Crystal; Case; Method; Remark; Bader charge of the reacting W atom at the transition state [e]; Bader charge of the reacting Hf atom at the transition state [e]; Bader charge of the reacting N atom at the transition state [e]
clean W(110) surface; "reaction Hf(NMe2)4 → Hf(NMe2)3* + NMe2* (Hf(NMe2)4 = tetrakis(dimethylamido)hafnium) at a full inhibitor layer of (dimethylamino)dimethyl(3,3,3-trifluoropropyl)silane (bound by SiMe2(C2H4CF3)(NMe2) → SiC6H13NF3* + CH3*; 1.3 per nm²), 1.48 nm² cell"; r2SCAN+rVV10; "an unconfirmed saddle; the inhibitors move aside, over an unknown barrier"; 0.32; 2.24; -1.23